r2SCAN on HSE06 geometries gives the Al_Si–C_Si pair in beta-silicon nitride (charge 0, spin 1/2, about C1 symmetry, nucleus: N with 3 Si at 1.74 to 1.75 Å, 2.82 Å from the atom with the most spin) (remark: in a test radical the isotropic part was over 25% off the all-electron value) an a_iso(¹⁴N) of 6.41 MHz and a ¹⁴N anisotropic hyperfine constant b (A∥ = a + 2b) of 3.44 MHz.